Computed values

We ran HSE06 on the (As_N + Zn_Ga) complex in wurtzite GaN (charge 0, spin 1/2, about Cs symmetry, nucleus: N with 3 Ga at 1.92 to 1.93 Å and 1 Zn at 1.96 Å, 3.25 Å from the atom with the most spin, mean of 2 alike) and found that its principal component of A(¹⁴N) with the smallest absolute value is 3.84 MHz, its ¹⁴N A-tensor eigenvalue of intermediate magnitude is 3.89 MHz, its largest-magnitude principal value of the ¹⁴N hyperfine tensor is 15.4 MHz and its core-polarization contribution to the ¹⁴N isotropic hyperfine coupling constant is -3.79 MHz.